[DFT-PBE] cubic Li4ClF3 (space group Pm-3m): density = 2.282 g/cm³, mean distance to the nearest neighbour = 2.220 Å, lattice constant a = 4.439 Å, mean distance from F to its 6 nearest neighbours = 2.220 Å, mean distance from Cl to its 6 nearest neighbours = 2.220 Å